First-principles data

Calculations on K2Au2SeS [Pmc21] with r²SCAN+SOC yield a volume of 32.0 Å³/atom.